Calculated properties

| Formula | Space group | System | Theory | Remark | Result |
|---|---|---|---|---|---|
| bare Ru(0001) | - | reaction RuCpEt(CO)2 → C9H9O2Ru* + H* (by C-H scission; RuCpEt(CO)2 = dicarbonyl(cyclopentadienyl)(ethyl)ruthenium) at a full inhibitor layer of acetic acid (bound by AcOH → C2H3O2* + ½ H2; 7.6 per nm²), less one molecule per cell,, 1.57 nm² cell, gas at 10 Pa | transition-state theory on optB88-vdW//r2SCAN+rVV10 | not checked against measurements; with estimated vibrations | kB T² d ln k/dT for the reaction from the adsorbed state at 250 °C 1.11 eV; log10[k(250 °C)/s⁻¹] for the adsorbed precursor state reacting 0.4; lg of the reactive collision probability at the surface at 250 °C -12.5 |
| diamond cubic Si | Fd-3m, No. 227 | aluminum at an interstitial site, N_defect = 1e20 cm^-3, charge state +1, free-carrier scattering omitted | PBEsol (partly with r2SCAN force constants) + T-matrix and Boltzmann transport | the same calculation in r2SCAN missed its lab check on dopants that give free carriers; from a small supercell, whose images affect the defect strongly | average inverse phonon lifetime due to defects at 1 THz 0.063 ns⁻¹; average inverse phonon lifetime due to defects at 1.5 THz 0.40 ns⁻¹; average inverse phonon lifetime due to defects at 2 THz 1.9 ns⁻¹; average inverse phonon lifetime due to defects at 3 THz 66 ns⁻¹; average inverse phonon lifetime due to defects at 4 THz 63 ns⁻¹; average inverse phonon lifetime due to defects at 6 THz 53 ns⁻¹ |
| free-standing (110) slab of tetragonal (P42/nmc) HfO2 with 6 cation layers | - | each surface loses 1 O per 26 Å² cell and gains 2 Cl per O lost, hkl referred to a 3.6 × 3.6 × 5.2 Å cell | LDA on r2SCAN+rVV10 geometries | not checked against measurements | E(parent bulk) − E(monoclinic P21/c bulk) 114.6 meV per cation |
| first transition state in the aqueous cleavage of the Si-O bond of Si(OH)2-O in the ring Si(OH)2O(SiH2O)4 (a cluster model of SiO2) by OH⁻ | - | 3 further explicit waters, etchant at 1 mol/L, associative path; at this point: Si-O forms and H transfer | ωB97M-V/SMD//B3LYP-D4 | - | Wiberg bond index of the Si–O bond to the leaving group 0.68; IAO partial charge of the central Si 1.88 e; net atomic charge of the leaving O from IAO population analysis -1.01 e; Si-O Wiberg bond order (forming bond) 0.21 |